{"formula": "tetragonal LaSi2NbO8", "sg": "I-4m2", "xc": "PBE0@PBE", "calculated energy band gap [eV]": 5.0}